Computed values

Q: What does PBEsol on HSE06 geometries give for Zn(i) in zinc-blende Si0.5Ge0.5 (space group F-43m) (an ordered alloy, charge +1, spin 1/2, about Td symmetry, nucleus: Si with 4 Ge at 2.40 Å, 7.22 Å from the atom with the most spin, mean of 4 alike) (remark: another electronic state than HSE06's; not a gapped ground state in this method; the isotropic part lacks core polarization)?
A: The ²⁹Si Fermi contact term is 0.12 MHz and the ²⁹Si dipolar hyperfine coupling T (A∥ = a_iso + 2T) is 0.03 MHz.

Task: estimate the rev-vdW-DF2//r2SCAN+rVV10 result for the reaction Cu(NH3)2* + Cl* → Cu vacancy + CuCl(NH3)2(g) at a top Cu atom (originally bonded to 3 Cl) on (110) surface of CuCl (1.60 nm² cell) (remark: not checked against measurements; a state is an ion pair, not a neutral adsorbed molecule; the whole slab distorted, so it may not be the real surface).
Answer: energy to desorb the etch product 2.30 eV

Q: What does HSE06 give for the O interstitial near the SiO2/4H-SiC(1-100) interface (0.1 Å into the amorphous SiO2 from interface 2, bonded to 1 C + 2 Si at charge +2, bonded to 2 Si at charge -2) (remark: one site in one model; its rebonding leaves an atom further out short of a bond; its depth differs with its charge; this method missed its lab check)?
A: The isotropic C-13 hyperfine coupling of the atom with the most spin at charge state -1 is 62.4 MHz.

Q: What does RPBE//rev-vdW-DF2 give for the reaction Ir(C2H4)2(acac)* → Ir(C2H4)(acac)* + C2H4* on Ir(211) precovered with 7.7 O per nm² (1.82 nm² cell, acac: acetylacetonate) (remark: DFT didn't follow the whole path; the reactant is unbound in this method, so this means little)?
A: The energy barrier for the surface reaction from the adsorbed initial state is 1.13 eV.

Task: estimate the HSE06 ΔSCF result for a Si atom (bonded to 1 O at 1.61 Å and 3 N at 1.69 to 1.82 Å; bonded to the added O; 2.3 Å into the amorphous Si3N4 from the interface) at interstitial O (charge -2; 2.6 Å into the amorphous Si3N4 from the interface) in a stack of SiO2 on the Si3N4 substrate (remark: atoms' shifts narrowly missed their lab check; one small model of the interface; the frozen core made Si's shifts 12% too large in test molecules).
Answer: change in the same atom's Si 2p binding energy on introducing the defect -1.50 eV

Task: estimate the HSE06 ΔSCF on r2SCAN geometries result for the (N(O)–Si(La)) defect complex in hexagonal lanthanum(III) oxide (charge -2, on the O site with 6 La at 2.73 Å, atom: Si with 2 O at 1.76 Å, 1 N at 1.81 Å and 4 La at 3.20 to 3.25 Å, part of the defect) (remark: such values missed their lab check; the frozen core may make Si's shifts 10 to 20% too large).
Answer: Si 2p XPS chemical shift vs. Si on the La site (q = +1) -2.45 eV

Q: What does optB88-vdW on rev-vdW-DF2 geometries give for an ordered monolayer of the phosphonic acid C12H27O3P (R-PO(OH)2 → RPO3H* + ½ H2, R = dodecyl) on bare tetragonal W2N(001), of the β-Mo2N type (3.64 molecules per nm², 2 per cell) (remark: this kind of calculation missed its lab check; such changes were mostly too negative; noisy by about 0.05 eV)?
A: The Φ_coated − Φ_uncoated is -1.93 eV.

Q: What does HSE06 give for C_i near the a-HfO2/a-InGaZn4O7 interface (1.1 Å into the amorphous InGaZn4O7 from interface 2, bonded to 3 O at charge +4, bonded to 1 In + 2 O at charge 0) (remark: one site in one model; includes a wider rearrangement of the stack; the defect moves or rebonds away from this site; not converged with the cell's size; its depth differs with its charge; this method missed its lab check)?
A: The effective U for charge state +2 is 2.24 eV and the effective U for charge state +1 is -2.30 eV.

Q: What does PBEsol give for wurtzite AlN with O on 6.25% of the anion sites and compensating vacancies on 2.08% of the cation sites ((0001) film at -3% biaxial strain, Al47N45O3 cell, uniform polarization reversal through the layered hexagonal structure)?
A: The P_sp (half the switching charge along c) is 144.7 μC/cm².

Q: What does r2SCAN+rVV10 give for one Mn adatom on graphene stretched biaxially by 3%?
A: The closest C separation at the energetically most favourable adsorption site is 2.51 angstrom, the vertical adatom height in the most favourable adsorption site, referenced to the clean surface's outermost atom is 2.02 angstrom, the Bader charge q in the most favorable site is 0.67 e and the adatom local spin magnetic moment, magnitude, by Hirshfeld analysis at the energetically most favorable site is 5.53 Bohr magnetons.

Task: estimate the LC-ωPBE-D3(BJ)/SMD//B3LYP-D4 result for the wet-etch reaction in which liquid water breaks the Si-Si bond of silicon modeled as a Si(SiH3)(OH)2-SiH3 cluster (1 further explicit water, in pure water, associative path) (remark: this method missed its lab check).
Answer: G_rel of the reactant complex (RC) at 25 °C, with the infinitely separated reactants set to zero 14.8 kJ mol⁻¹, ΔG_TS1 vs. isolated reactants (Si–O bond making plus 2 H transfers, T = 25 °C) 113.1 kJ mol⁻¹, free energy ΔG of the reaction intermediate referenced to infinitely separated reactants (adduct, 25 °C) 103.1 kJ mol⁻¹, Gibbs free energy of TS2 (Si–Si cleavage and H transfer) relative to the separated reactants at 25 °C 125.6 kJ mol⁻¹ and free energy of the product complex with respect to the isolated reactants at 25 °C -85.3 kJ mol⁻¹

Task: estimate the r2SCAN result for amorphous indium gallium magnesium oxide (In:Ga:Mg = 1:1:1 in atomic ratio) with interstitial hydrogen (154-atom sample no. 3) (remark: a learned potential made the glass; not checked against measurements).
Answer: average energy across every O site relative to the most stable form found, +1 charge state 1.02 eV and spread (standard deviation) of the site energies over all O sites, charge state +1 0.33 eV

Q: What does HSE06 give for substitutional vanadium on the Al site in zinc-blende aluminium phosphide (remark: a charge may not be stable; this method missed its lab check)?
A: The most positive stable charge is 1 e.

Q: What does harmonic transition-state theory on RPBE//rev-vdW-DF2 give for the CH3NCH* fragmentation step giving CH3N* + CH* on a Ti5Si3(0001) slab with an Si/Ti mixed termination (remark: the program warned about an electronic state)?
A: The lg(k_fwd/s⁻¹) at 200 °C is 2.3, the lg(k_fwd/s⁻¹) at 300 °C is 4.3, the lg(k_fwd/s⁻¹) at 400 °C is 5.7 and the log10 of the reverse rate coefficient in s⁻¹ per surface site at 300 °C, for unit coverages of the reacting species is -6.5.

Q: What does r2SCAN on HSE06 geometries give for Ca on Sn's site in rutile SnO2 (space group P42/mnm) (charge 0, spin 1, about C2v symmetry, nucleus: Sn with 6 O at 2.06 to 2.07 Å, 3.63 Å from the atom with the most spin, mean of 2 alike)?
A: The ∫(ρ↑ − ρ↓) dV over the atom's Voronoi cell is -0.001 electrons.

Q: What does rev-vdW-DF2 give for an ordered monolayer of the carboxylic acid C11H5F17O2 (R-COOH → RCOO* + H*, R = 1H,1H,2H,2H-perfluorodecyl, H* on a surface anion) on unfunctionalized MgO(100) (3.79 molecules per nm², 2 per cell) (remark: this kind of calculation missed its lab check; such tilts were far too large)?
A: The average angle between the molecular tails and the surface normal is 25 °.